First-principles data

Crystal  Space group  Method  Theoretical Eg [eV]
Au₇In₂Ga₂  C2/m, monoclinic  HSE06  0.00
NaIn₃As₂S₂  P4̄m2, tetragonal  HSE06  1.22